1. V atom inserted into amorphous Ru80P20, inserted into the largest voids, then relaxed, average over sites: r2SCAN (remark: not checked against measurements; a learned potential made the glass) solution energy with bulk vanadium as the reference state -0.49 eV, E_sol at the saddle point of the easiest hop, referenced to bulk V 0.59 eV
2. TiSi2 (space group Fddd), Bi on Ti's site, rich limits set by the pure elements or spontaneous vacancies, ignoring other compounds: r2SCAN (remark: not checked against measurements) defect formation energy of dissolved Bi, Ti-rich chemical potentials, bulk Bi reference 6.34 eV, defect formation energy of dissolved Bi, Si-rich chemical potentials, bulk Bi reference 4.76 eV
3. phosphorus interstitial in amorphous NbN, inserted into the largest voids, then relaxed, average over sites: RPBE on r2SCAN geometries (remark: not checked against measurements; a learned potential made the glass; the glass settled further at some sites) solution energy with bulk phosphorus as the reference state 0.88 eV
4. orthorhombic Ni2Si (space group Pnma), magnesium on the nickel site (MgNi), lowest of the nonequivalent sites, elemental-reference or zero-vacancy-energy bounds for the rich limits, equilibrium with other compounds disregarded: RPBE on r2SCAN geometries (remark: not checked against measurements) defect formation energy of dissolved Mg, Ni-rich chemical potentials, bulk Mg reference 1.12 eV, defect formation energy of dissolved Mg, Si-rich chemical potentials, bulk Mg reference 0.35 eV
5. cubic TiC (space group Fm-3m), one He atom captured by the C monovacancy, He coordinated by 6 Ti and 12 C, vacancy formation energy included, He referenced to He gas and removed C to elemental C: r2SCAN+rVV10 on rescaled r2SCAN geometries (remark: not checked against measurements) E_sol (no ZPE) 2.86 eV, solution energy including r2SCAN zero-point energy 2.91 eV
6. cubic Mo3Al (space group Pm-3n), argon at an interstitial site (Ar(i)), most favorable site, Ar coordination: 3 Mo + 2 Al, reference state: Ar(g): r2SCAN (remark: not checked against measurements) E_sol (no ZPE) 12.69 eV, solution energy E_sol including zero-point energy 12.75 eV
7. orthorhombic ZrSi2 (space group Cmcm), hafnium on the zirconium site (HfZr), rich limits from the elemental reference phases or the onset of spontaneous vacancy formation, neglecting secondary compound phases: RPBE on r2SCAN geometries (remark: not checked against measurements) defect formation energy of dissolved Hf, Zr-rich chemical potentials, bulk Hf reference 0.09 eV, defect formation energy of dissolved Hf, Si-rich chemical potentials, bulk Hf reference -1.57 eV
8. added iridium atom in borosilicate glass with B:Si = 4:15, charge +1, Fermi level at the gap centre, ⟨lowest-energy site⟩ averaged over the simulation cells: DD-PBE0 on r2SCAN geometries (remark: not checked against measurements; the glass is a bond-switching model) solution energy relative to an isolated Ir atom -1.15 eV
9. ZrN (space group Fm-3m), Be on N's site: PBEsol on r2SCAN geometries (remark: not checked against measurements) dissolution energy of Be with bulk Be and N2 as reference states 5.07 eV
10. nickel interstitial in amorphous SrTiO3, charge +2, Fermi level at the gap centre, ⟨lowest-energy site⟩ averaged over the simulation cells: DD-PBE0 on r2SCAN geometries (remark: not checked against measurements; a learned potential made the glass) solution energy relative to an isolated Ni atom -4.22 eV
11. cubic W (space group Pm-3n), carbon at an interstitial site (C(i)), minimum-energy position, 5 W around C, diamond as the C source: r2SCAN+rVV10 on rescaled r2SCAN geometries (remark: the same calculation in r2SCAN missed its lab check on heats of solution) E_sol (no ZPE) 1.94 eV
12. cubic Rh (space group Fm-3m), substitutional cadmium impurity (CdRh): r2SCAN (remark: not checked against measurements) E_sol(Cd) vs. bulk Cd 0.36 eV